We ran SevenNet-0 (machine-learned potential) on BaSrF4 [P4/nmm] (+1% biaxial strain in the (001) plane) and found that its mean atomic volume is 19.0 Å³/atom.